Crystal & Symmetry & System & Functional & Remark & Substitution energy E$_{sub}$ [eV] \\
\hline
tetragonal BaAg$_{3}$Sn & I4mm, no. 107 & Zn substituting for Ag (Zn$_{Ag}$) (5-fold site), 1 out of 15 & GGA-PBEsol & - & -0.28 \\
Heusler NbRu$_{2}$Al & - & Li substituting for Nb (Li$_{Nb}$), 1 out of 8 & HSE & - & 3.70 \\
Pt7Pd & Fm-3m & Al substituting for Pt (next to 12 Pt), 1 in 28 & MS-B86bl & doubtful: it includes the strain energy of another functional's geometry & -3.06 \\
orthorhombic TaNbMoP$_{3}$ & Amm2, no. 38 & Hf substituting for Nb (Hf$_{Nb}$), 1 out of 5 & r²SCAN & - & -0.29 \\
monoclinic La$_{6}$GeTe$_{3}$S$_{2}$ & C2/m, no. 12 & Se substituting for Te (Se$_{Te}$) (site 2 of 2), 1 out of 9 & r²SCAN & - & -0.68 \\
monoclinic Sr$_{2}$InNbO$_{6}$ & P2$_{1}$/c, no. 14 & Ge substituting for Nb (Ge$_{Nb}$), 1 out of 4 & r²SCAN & - & 6.64 \\
Ti3Co2Cu3 & P-62m & Au substituting for Cu, 1 in 9 & HSE & - & -0.73 \\
orthorhombic HfPtSi & Pnma, no. 62 & Zn substituting for Pt (Zn$_{Pt}$), 1 out of 8 & MACE-MPA-0 (machine-learned potential) & - & 1.86 \\
orthorhombic Fr$_{2}$ZnSe$_{2}$ & Ibam, no. 72 & Al substituting for Zn (Al$_{Zn}$), 1 out of 6 & HSE & doubtful: it includes the strain energy of another functional's geometry & 0.87 \\
rhombohedral BaB$_{2}$GeO$_{6}$ & R$\bar{3}$, no. 148 & N substituting for O (N$_{O}$), 1 out of 24 & GGA-PBEsol & - & 4.86 \\
SrMg6Ge2 & P4/mmm & Si substituting for Ge, 1 in 8 & r²SCAN & - & 0.39 \\
tetragonal Ta$_{6}$VRu & I4/mmm, no. 139 & Ag substituting for Ru (Ag$_{Ru}$), 1 out of 4 & GGA-PBEsol & - & 2.27 \\